Computed values

Crystal & Case & Functional & Remark & Formation energy (charge -1) [eV] \\
\hline
interstitial O in amorphous In-Zn oxide (In:Zn = 1:1) & at a site where it rests at charge 0 as a peroxide ion, with O bonded to In at 2.19 Å, In at 2.23 Å, In at 2.30 Å, and O bonded to Zn at 1.99 Å, In at 2.27 Å, Fermi level at the conduction band minimum, against ½O2 & HISS & a learned potential made the glass; not checked against measurements, and a related check on crystals missed; a single hole may be bound too weakly; one site in one model; includes a lasting rearrangement of the glass & 0.22 \\